DFT results

* Na5TbW4O16 (I4_1/a, #88): r2SCAN+rVV10 mass density 5.80 g cm⁻³, formation energy with respect to competing phases 1 meV per atom